Simulation summary

Compound; Symmetry; System; Method; Remark; E_form [eV]
AuPt9Nb2; No. 123; Pt_Nb^{0}, 24-atom cell, from the pure elements; hybrid DFT (HSE06); doubtful: it includes the strain energy of another functional's geometry; 3.83